Computed values

formula	symmetry	functional	remark	ω_max(Γ) [cm^-1]
ZrHfAlC	P-3m1	GGA-PBEsol	without LO-TO splitting	602